Computed values

OH⁻ + GeCl₂(OH) fragmentation channel in DEA to gaseous GeCl₂(OH)₂ by B2GP-PLYP-D3(BJ)//ωB97X-D3(BJ) (remark: not checked against measurements) => 0 K thermochemical limit for the reaction 2.51 eV
amorphous Ta2O5 with 4.7 OH per nm², reaction O-H* + MoF6 → O-MoF5* + HF, 1.27 nm² cell, gas at 10 Pa by transition-state theory on HSE06-D3(BJ)//r²SCAN+rVV10 (remark: r2SCAN+rVV10 missed its lab check on sticking probabilities; a lower path may exist; a proton moves first, over the path's highest saddle; includes a surface proton's move; one patch of a glass that a learned potential made; other bonds change too; the slab has a lower form) => kB T² d ln k/dT for the reaction from the adsorbed state at 250 °C 0.04 eV, log10 k_fwd (k_fwd in s⁻¹, adsorbed reactant) at 250 °C 12.7